First-principles data

[DFT (PBEsol)] Zr3GeO8 (I-42m, #121): calculated band gap = 4.0 eV